Q: What does SevenNet-0 (machine-learned potential) give for Al2Si2O7 (C2/m)?
A: The atomic volume is 10.1 Å3/atom.

Task: estimate the DFT (PBEsol) result for Ir4MnEr (F-43m) (keeping the ErMnCo4 lattice).
Answer: mean nearest-neighbor separation 2.537 Å and mean bond length between the Ir site and its 6 nearest neighbours 2.401 Å

Q: What does r2SCAN+rVV10 give for MoMn3S8 (R-3m)?
A: The atomic volume is 19.0 Å3/atom.

Task: estimate the DFT (PBEsol) result for Ti3NbN4 (Pmmm).
Answer: atomic volume 9.6 Å3/atom

Task: estimate the hybrid DFT (HSE06) result for Cd2Al2O5 (R3m).
Answer: electron effective mass m* 0.31 m_0

Task: estimate the DFT (r2SCAN) result for CoCN2 (P6_3/mmc) (remark: doubtful: the cells may be in different spin or electronic states, so their differences needn't come from the stated change).
Answer: maximum zone-centre phonon frequency ω_max of the modelled cell 1994 cm⁻¹

Task: estimate the r2SCAN+D3(BJ) result for Cd2BaSb (P4mm) (keeping the BaIn2Sb lattice).
Answer: theoretical electronic band gap 0.00 eV

Task: estimate the DFT (r2SCAN) result for CsKOsO4 (I-4).
Answer: electron effective mass m* 3.61 m_0

Task: estimate the LDA+U result for alpha-V2O5 (Pmmn).
Answer: theoretical electronic band gap 2.21 eV
Measurements on it find a band gap of 2.17 eV (n-type, bulk oxide).

Q: What does DFT (r2SCAN) give for Ag2BaTe2 (P-3m1)?
A: The electron effective mass m* is 0.14 m_0.

Task: estimate the PBEsol+DMFT result for MnIrCaSi2 (I-4m2).
Answer: largest long-lived d-shell local moment in the paramagnetic state 2.482 μB and largest unscreened (instantaneous) d-shell local moment 2.897 μB

Task: estimate the DFT (PBEsol) result for ZnMgSeTe (R3m).
Answer: incompressibility 48 GPa

Q: What does DFT (r2SCAN) give for ZnMgGe2P4 (I-4)?
A: The static k value is 11.5.

Q: What does DFT (PBEsol) give for Ag2CaBaTe2F2 (P4mm) (P = 2 GPa)?
A: The atomic volume is 21.3 Å3/atom.

Task: estimate the hybrid DFT (HSE06) result for Li3PTe4 (P-43m).
Answer: elastic modulus C44 2.32 GPa, νH 0.287, longitudinal wave velocity of the polycrystalline aggregate 1.999 km s⁻¹, transverse elastic wave velocity in the polycrystal 1.092 km s⁻¹ and θD from elastic constants 106.1 K

Task: estimate the r2SCAN+D3(BJ) result for MgCaLi2Cl6 (R3) (remark: doubtful).
Answer: electron effective mass m* 1.30 m_0